rock-salt zirconium(III) nitride in Fm-3m, #225 by PW91 => density of states at the Fermi level 0.338 states/eV per atom, mean carrier speed at the Fermi energy 10.21 10⁵ m/s
WMnSb2 in P-3m1, #164, under 1.5 GPa pressure by LAK (remark: doubtful: the k-mesh, or the interpolation on it, may be too coarse) => density of states at the Fermi level 0.366 states/eV per atom, mean carrier speed at the Fermi energy 6.334 10⁵ m/s, spin polarisation of the electronic states near the Fermi level 12.01 %
AlB2-type magnesium diboride in P6/mmm, #191 by DFT-PBE => density of states at the Fermi level 0.236 states/eV per atom, mean carrier speed at the Fermi energy 8.369 10⁵ m/s
SnHfSe4 in P2/m, #10 by optB88-vdW => density of states at the Fermi level 0.270 states/eV per atom
TiHfN2 in Pmmn, #59, under 4.5 GPa pressure by DFT-PBE => density of states at the Fermi level 0.294 states/eV per atom
YCd2Si2 in P-3m1, on the lattice of YAl2Si2 by DFT-PBEsol => density of states at the Fermi level 0.333 states/eV per atom
nickel disilicide in I4/mmm, #139 by DFT-PBEsol => density of states at the Fermi level 0.567 states/eV per atom, mean carrier speed at the Fermi energy 6.348 10⁵ m/s, energy difference ΔE with respect to the fluorite structure 373.2 meV/atom
InBP2 in R3m, #160, under 4.5 GPa pressure by PBE+D3(BJ) => density of states at the Fermi level 0.169 states/eV per atom, mean carrier speed at the Fermi energy 4.643 10⁵ m/s
ZnFeO2 in P4/mmm by DFT (LDA) => density of states at the Fermi level 0.630 states/eV per atom, mean carrier speed at the Fermi energy 2.084 10⁵ m/s, spin polarisation of the electronic states near the Fermi level -91.99 %, maximum local spin moment 3.606 Bohr magnetons
Mn6AuGaC2 in P4/mmm, +1% biaxial strain in the (100) plane, other dimensions held by DFT (r2SCAN) => density of states at the Fermi level 0.480 states/eV per atom, spin polarisation of the electronic states near the Fermi level -4.94 %, maximum local spin moment 3.077 Bohr magnetons
Pt4YLaSi4 in P4mm, #99 by DFT (LDA) => density of states at the Fermi level 0.521 states/eV per atom
PtTaS4 in P2/m, #10, at the lattice parameters of VPtS4 by PBE+D3(BJ) => density of states at the Fermi level 0.682 states/eV per atom
Sn2CoPd5 in Pmm2, #25, under 2.5 GPa pressure by DFT-PBE => density of states at the Fermi level 0.565 states/eV per atom, spin polarisation of the electronic states near the Fermi level -33.40 %, maximum local spin moment 1.699 Bohr magnetons
MoTi in Cmmm, #65 by DFT-PBE => density of states at the Fermi level 1.199 states/eV per atom, mean carrier speed at the Fermi energy 4.419 10⁵ m/s, arithmetic mean of the Voigt and Reuss shear moduli 42.63 GPa, VRH Young's modulus 118.3 GPa, Poisson's ratio (Voigt–Reuss–Hill average) 0.388, polycrystalline longitudinal sound velocity 5.576 km s⁻¹
InTlAsBr in Fmmm, #69 by r²SCAN+rVV10 => density of states at the Fermi level 0.148 states/eV per atom
Mo3Ti3SiGe2 in P-62m, #189 by revPBE => density of states at the Fermi level 0.873 states/eV per atom